Simulation summary

alpha-quartz O2Si, arsenic on the silicon site neighboring nitrogen on the oxygen site, ground-state configuration in each charge state | HSE06 (remark: not checked against measurements) | relaxation volume at charge +1, Fermi level at the top of the valence band: -6.2 Å3 | defect relaxation volume in charge state +1 at E_F = E_CBM: 10.6 Å3
O2_Se defect in free-standing single-layer 2H-MoSe2 | HSE06 (remark: not checked against measurements) | neutral defect formation energy referenced to O2 gas and solid Se: -0.50 eV
initially bare Ni(110), after adsorbing 8.8 H per nm², 0.68 nm² cell | RPBE//r2SCAN+rVV10 (remark: its electronic state is in doubt; r2SCAN+rVV10 missed its lab check on level shifts) | E_vac − E_F: 4.43 eV | ΔWF vs. unmodified surface: 0.12 eV
one Rh atom on free-standing graphene with a six-atom hole (one ring) whose 6 rim atoms each carry one F, where it lands, in a periodic sheet of 72 atoms | r2SCAN+rVV10 | vacuum level on the atom's side minus Fermi level: 3.95 eV